Computed values

Compound & Functional & Remark & Result \\
\hline
a-Si$_{0.58}$Mg$_{0.22}$Na$_{0.12}$P$_{0.08}$O$_{1.64}$ & r2SCAN meta-GGA & a learned potential made the glass & static dielectric constant 5.53 \\
a-Zn$_{0.53}$In$_{0.27}$Si$_{0.2}$O$_{1.33}$ & r2SCAN with HSE06's shift & a learned potential made the glass & n at 633 nm 1.926 \\
amorphous Ge17Se50Te33 & r2SCAN with HSE06's shift & a learned potential made the glass & n at 1550 nm 3.162 \\
amorphous Ge47Se38Te15 & r2SCAN meta-GGA & a learned potential made the glass & static dielectric constant 21.7 \\